Calculations on Si-site vanadium adjacent to a C antisite on the Si site in 4H-SiC [P6<sub>3</sub>mc, #186] (4H polytype, charge +1, on the Si site with 4 C at 1.88 to 1.89 Å and the Si site with 4 C at 1.89 to 1.90 Å, atom: V with 4 C at 1.91 to 1.97 Å, part of the defect) with r2SCAN ΔSCF (remark: such values missed their lab check, which had only other elements; less sure, as charge may have moved towards the hole) yield a core-level V 2p binding-energy shift relative to vanadium (V, not a vacancy) on Si's site at charge +1 of -0.07 eV and a final-state (screening) contribution to the V 2p core-level shift relative to substitutional vanadium (V, not a vacancy) on the Si site at charge +1 of -0.02 eV.